formula, symmetry, functional, remark, result
HfRu (110) on aluminum (110), -, r2SCAN+rVV10, -, work of separation 3.30 J/m²; shortest distance across 2.52 Å; contact potential 0.251 eV
I41/a CaZnF4(101) on P63/mmc BN(0001), -, r2SCAN+rVV10 with HSE06 band edges, -, valence offset (film less substrate) -2.84 eV; conduction offset (film less substrate) -0.533 eV
yttrium oxyiodide/WSeTe vdW heterojunction, -, r2SCAN+rVV10, -, binding energy 13.4 meV/Å²; spacing 3.93 Å; interface dipole -0.0935 eV
V₂B₃ (010) on ruthenium (101̄0), -, r2SCAN+rVV10, -, work of separation 5.55 J/m²; shortest distance across 2.19 Å; contact potential -0.561 eV
Fe₃Ir, "P4/mmm, no. 123", DFT-r2SCAN, -, volume 12.7 Å³ per atom
tantalum pentoxide (110)/titanium nitride (001) interface, -, r2SCAN+rVV10, -, spacing 2.03 Å
magnesium bromide (0001)/gallium arsenide (111)B, -, r2SCAN+rVV10 with HSE06 band edges, -, valence offset (film less substrate) -3.94 eV; conduction offset (film less substrate) 0.217 eV
nickel disilicide (110) on hexagonal gallium nitride (112̄0), -, r2SCAN+rVV10 with HSE06 band edges, this method failed a lab check: a barrier's change between two metals on one substrate, electron barrier 0.824 eV; hole barrier 2.38 eV
Pnma GeSe(100) on R-3m RbHoS2(11-20), -, r2SCAN+rVV10 with HSE06 band edges, 4f levels left out, valence offset (film less substrate) 1.40 eV; conduction offset (film less substrate) -0.425 eV
β-Al₁.₂₅In₀.₂₅Ga₀.₅O₃/β-Ga₂O₃ heterostructure on a (2̄01) β-AlGaO₃ substrate, -, a dielectric-dependent hybrid + SOC, this method failed a lab check: barrier for holes, hole barrier from the first layer into the second -0.0891 eV
Fm-3m HfO2(110) on I23 Bi12SiO20(110), -, r2SCAN+rVV10, -, work of separation 1.69 J/m²; shortest distance across 2.06 Å; interface dipole -0.317 eV
Ta₀.₇Al₀.₃O₂.₂/4H-SiC interface, -, DFT-r2SCAN, a learned potential made the glass, insulator density 5.95 g/cm³; insulator's optical permittivity 3.36